Simulation summary

the reaction SiHN(C(CH3)(NCH3))(CH3)* → SiN(C(CH3)(NCH3))(CH3)* + H* on Co(0001) / harmonic transition-state theory on r2SCAN+rVV10//rev-vdW-DF2 (remark: the same calculation in rev-vdW-DF2 missed its lab check on barriers) / log10 kf(200 °C) in s⁻¹: 8.3 / log10 kf(300 °C) in s⁻¹: 9.1 / log10 kf(400 °C) in s⁻¹: 9.7 / log10 of the backward rate constant in site⁻¹ s⁻¹ at 300 °C and unit coverages: 5.1
the reaction Ni(NO)* → Ni* + NO* on Ni-terminated δ-Ni2Si(100) (axes b < a < c) / harmonic transition-state theory on r2SCAN+rVV10//rev-vdW-DF2 (remark: the same calculation in rev-vdW-DF2 missed its lab check on barriers; an earlier saddle may be higher) / log10 kf(200 °C) in s⁻¹: 7.7 / log10 kf(300 °C) in s⁻¹: 8.4 / log10 kf(400 °C) in s⁻¹: 8.9 / log10 of the backward rate constant in site⁻¹ s⁻¹ at 300 °C and unit coverages: 9.6
AlH(CH3)2* dissociation to AlH(CH3)* and CH3* on Al–Sc-terminated Al3Sc(111) with an adlayer of 16.4 Al atoms nm⁻², 1.16 nm² cell / harmonic transition-state theory on optB88-vdW//rev-vdW-DF2 (remark: the same calculation in rev-vdW-DF2 missed its lab check on clean surfaces' barriers; the surface itself rearranges; the layer rearranges into a lower form than its reference; an adsorbed state may be short-lived; counts from the reactant's rearranged layer) / log10 kf(200 °C) in s⁻¹: 6.3 / log10 kf(300 °C) in s⁻¹: 7.3 / log10 kf(400 °C) in s⁻¹: 8.0
SiHBr3* → SiHBr2* + Br* on the Si-terminated TaSi2(10-12) surface / harmonic transition-state theory on rev-vdW-DF2 (remark: this method missed its lab check on barriers; a lower path, on which other bonds change too, may exist) / log10 kf(200 °C) in s⁻¹: 9.2 / log10 kf(300 °C) in s⁻¹: 9.7 / log10 kf(400 °C) in s⁻¹: 10.1 / log10 of the backward rate constant in site⁻¹ s⁻¹ at 300 °C and unit coverages: -0.6 / log10 of the reaction probability per incident gas molecule at 300 °C: -3.1
surface reaction CHCHCHCHC_ads → CHCCHCHC_ads + H_ads on single-crystal Ru(10-11) / harmonic transition-state theory on rev-vdW-DF2 (remark: this method missed its lab check on barriers; the saddle is mainly another motion than the bond's breaking) / log10 kf(200 °C) in s⁻¹: 5.1 / log10 kf(300 °C) in s⁻¹: 6.4 / log10 kf(400 °C) in s⁻¹: 7.4 / log10 of the backward rate constant in site⁻¹ s⁻¹ at 300 °C and unit coverages: 4.5
reaction SiOH* → OH* + Si* on Si-terminated tetragonal MoSi2(112) / harmonic transition-state theory on RPBE//rev-vdW-DF2 (remark: the surface itself rearranges) / log10 kf(200 °C) in s⁻¹: 5.5 / log10 kf(300 °C) in s⁻¹: 6.7 / log10 kf(400 °C) in s⁻¹: 7.6
the reaction CH3CH2CH2* → CH3CHCH2* + H* on Al/Ir-terminated IrAl(110) / harmonic transition-state theory on RPBE//rev-vdW-DF2 / log10 kf(200 °C) in s⁻¹: 7.0 / log10 kf(300 °C) in s⁻¹: 8.0 / log10 kf(400 °C) in s⁻¹: 8.8 / log10 of the backward rate constant in site⁻¹ s⁻¹ at 300 °C and unit coverages: 2.7
surface reaction SiSiSi_ads → Si2_ads + Si_ads on single-crystal Mo(110) / harmonic transition-state theory on rev-vdW-DF2 (remark: this method missed its lab check on barriers; no saddle, as the path falls straight to the products) / log10 kf(200 °C) in s⁻¹: 6.9 / log10 kf(300 °C) in s⁻¹: 7.9 / log10 kf(400 °C) in s⁻¹: 8.6 / log10 of the backward rate constant in site⁻¹ s⁻¹ at 300 °C and unit coverages: 6.5
reaction Rh(C2H4)2(Cp)* → Rh(C2H4)2* + (Cp)* on Rh(111) / harmonic transition-state theory on rev-vdW-DF2 (remark: this method missed its lab check on barriers; the path may rise further; only an estimate, as no saddle converged) / log10 kf(200 °C) in s⁻¹: 8.0 / log10 kf(300 °C) in s⁻¹: 8.9 / log10 kf(400 °C) in s⁻¹: 9.6 / log10 of the backward rate constant in site⁻¹ s⁻¹ at 300 °C and unit coverages: -7.9 / log10 of the reaction probability per incident gas molecule at 300 °C: 0.0
Ti(CH3CH(CH2)CH3)Br3(ad) → TiBr3(ad) + CH3CH(CH2)CH3(ad) on Al3Ti(110) (Al-terminated) / harmonic transition-state theory on rev-vdW-DF2 (remark: this method missed its lab check on barriers) / log10 kf(200 °C) in s⁻¹: 8.4 / log10 kf(300 °C) in s⁻¹: 9.2 / log10 kf(400 °C) in s⁻¹: 9.7
SiH2F* → SiHF* + H* on the Si-terminated CoSi2(111) surface / harmonic transition-state theory on optB88-vdW//rev-vdW-DF2 (remark: the same calculation in rev-vdW-DF2 missed its lab check on barriers) / log10 kf(200 °C) in s⁻¹: 10.3 / log10 kf(300 °C) in s⁻¹: 10.7 / log10 kf(400 °C) in s⁻¹: 10.9 / log10 of the backward rate constant in site⁻¹ s⁻¹ at 300 °C and unit coverages: 8.4
IrCl(CO)3(ads) → IrCl(CO)2(ads) + CO(ads) on IrSi(011) with Si termination, axes b < a < c / harmonic transition-state theory on r2SCAN+rVV10//rev-vdW-DF2 (remark: the same calculation in rev-vdW-DF2 missed its lab check on barriers; it probably has a faster way to split) / log10 kf(200 °C) in s⁻¹: 12.4 / log10 kf(300 °C) in s⁻¹: 12.5 / log10 kf(400 °C) in s⁻¹: 12.5 / log10 of the backward rate constant in site⁻¹ s⁻¹ at 300 °C and unit coverages: 7.0 / log10 of the reaction probability per incident gas molecule at 300 °C: 0.0
H atom transfer from adsorbed CHOH to the Al-terminated θ-CuAl2(001) surface, leaving HCO* / harmonic transition-state theory on rev-vdW-DF2 (remark: this method missed its lab check on barriers) / log10 kf(200 °C) in s⁻¹: 6.7 / log10 kf(300 °C) in s⁻¹: 7.8 / log10 kf(400 °C) in s⁻¹: 8.6 / log10 of the backward rate constant in site⁻¹ s⁻¹ at 300 °C and unit coverages: 2.6
surface reaction CCCH2O_ads → CH2CC_ads + O_ads on single-crystal Cu(111) / harmonic transition-state theory on RPBE//rev-vdW-DF2 / log10 kf(200 °C) in s⁻¹: 5.4 / log10 kf(300 °C) in s⁻¹: 6.8 / log10 kf(400 °C) in s⁻¹: 7.8 / log10 of the backward rate constant in site⁻¹ s⁻¹ at 300 °C and unit coverages: 8.9
elementary step cyclo[CH2CH2CH2CH2CH2CH2]* ⟶ cyclo[CH2CH2CH2CH2CH2CH]* + H* on the Ru/Si-terminated (110) facet of RuSi in the CsCl structure / harmonic transition-state theory on RPBE//rev-vdW-DF2 (remark: the reactant is unbound in this method, so this means little) / log10 kf(200 °C) in s⁻¹: -0.4 / log10 kf(300 °C) in s⁻¹: 1.8 / log10 kf(400 °C) in s⁻¹: 3.4
SiF2I* → SiFI* + F* on the Ni/Si-terminated NiSi(010) surface (lattice parameters b < a < c) / harmonic transition-state theory on optB88-vdW//rev-vdW-DF2 (remark: the same calculation in rev-vdW-DF2 missed its lab check on barriers) / log10 kf(200 °C) in s⁻¹: 8.1 / log10 kf(300 °C) in s⁻¹: 8.9 / log10 kf(400 °C) in s⁻¹: 9.5 / log10 of the backward rate constant in site⁻¹ s⁻¹ at 300 °C and unit coverages: 3.9
surface reaction CH3C(C)OH_ads → CH2C(C)OH_ads + H_ads on single-crystal Ir(211) / harmonic transition-state theory on r2SCAN+rVV10//rev-vdW-DF2 (remark: the same calculation in rev-vdW-DF2 missed its lab check on barriers) / log10 kf(200 °C) in s⁻¹: 7.7 / log10 kf(300 °C) in s⁻¹: 8.4 / log10 kf(400 °C) in s⁻¹: 9.0 / log10 of the backward rate constant in site⁻¹ s⁻¹ at 300 °C and unit coverages: 2.2
CHC* → CH* + C* on Al/Co-terminated CoAl(110) / harmonic transition-state theory on r2SCAN+rVV10//rev-vdW-DF2 (remark: the same calculation in rev-vdW-DF2 missed its lab check on barriers; the slab's lower magnetic state isn't used) / log10 kf(200 °C) in s⁻¹: -3.0 / log10 kf(300 °C) in s⁻¹: -0.2 / log10 kf(400 °C) in s⁻¹: 1.7 / log10 of the backward rate constant in site⁻¹ s⁻¹ at 300 °C and unit coverages: -0.3
the reaction AlCpCl2* → AlCpCl* + Cl* on Al-terminated RuAl(100) / harmonic transition-state theory on optB88-vdW//rev-vdW-DF2 (remark: the same calculation in rev-vdW-DF2 missed its lab check on barriers) / log10 kf(200 °C) in s⁻¹: 8.2 / log10 kf(300 °C) in s⁻¹: 9.0 / log10 kf(400 °C) in s⁻¹: 9.5 / log10 of the backward rate constant in site⁻¹ s⁻¹ at 300 °C and unit coverages: 12.1 / log10 of the reaction probability per incident gas molecule at 300 °C: 0.0
decomposition of adsorbed SiH2N(C(CH3)(NCH(CH3)2))(CH(CH3)2) to adsorbed SiHN(C(CH3)(NCH(CH3)2))(CH(CH3)2) and an adsorbed hydrogen atom on the Co/Si-terminated (100) surface of CoSi / harmonic transition-state theory on optB88-vdW//rev-vdW-DF2 (remark: the same calculation in rev-vdW-DF2 missed its lab check on barriers) / log10 kf(200 °C) in s⁻¹: 8.7 / log10 kf(300 °C) in s⁻¹: 9.4 / log10 kf(400 °C) in s⁻¹: 9.9 / log10 of the backward rate constant in site⁻¹ s⁻¹ at 300 °C and unit coverages: 12.0
reaction Mo((CH3)3CNH)((CH3)3CN)(NH2)* → Mo((CH3)3CNH2)((CH3)3CN)(NH)* on Mo/N-terminated β-Mo2N(001) / harmonic transition-state theory on optB88-vdW//rev-vdW-DF2 (remark: the same calculation in rev-vdW-DF2 missed its lab check on barriers; the program warned about an electronic state) / log10 kf(200 °C) in s⁻¹: -0.3 / log10 kf(300 °C) in s⁻¹: 2.3 / log10 kf(400 °C) in s⁻¹: 4.1
the reaction SiClI2* → SiI2* + Cl* on Si-terminated tetragonal WSi2(112) / harmonic transition-state theory on rev-vdW-DF2 (remark: this method missed its lab check on barriers; no saddle was found on the path) / log10 kf(200 °C) in s⁻¹: 11.4 / log10 kf(300 °C) in s⁻¹: 11.8 / log10 kf(400 °C) in s⁻¹: 12.1
dissociation of H from adsorbed SiH3OC(CH3)(CHC(CH3)(O)), leaving SiH2OC(CH3)(CHC(CH3)(O))* with H* also adsorbed, on the Si-terminated (111) facet of NiSi2 / harmonic transition-state theory on RPBE//rev-vdW-DF2 (remark: a lower, chelated state may have been missed) / log10 kf(200 °C) in s⁻¹: 3.6 / log10 kf(300 °C) in s⁻¹: 5.1 / log10 kf(400 °C) in s⁻¹: 6.1
the reaction MoF6* + Si* → MoF5* + SiF* on Si-terminated Mo3Si(110) / harmonic transition-state theory on optB88-vdW//rev-vdW-DF2 (remark: the same calculation in rev-vdW-DF2 missed its lab check on barriers) / log10 of the forward rate coefficient in s⁻¹ per surface site at 200 °C, for unit coverages of the reactants: 3.7 / log10 of the forward rate coefficient in s⁻¹ per surface site at 300 °C, for unit coverages of the reactants: 5.2 / log10 of the forward rate coefficient in s⁻¹ per surface site at 400 °C, for unit coverages of the reactants: 6.2 / log10 of the backward rate constant in site⁻¹ s⁻¹ at 300 °C and unit coverages: -2.5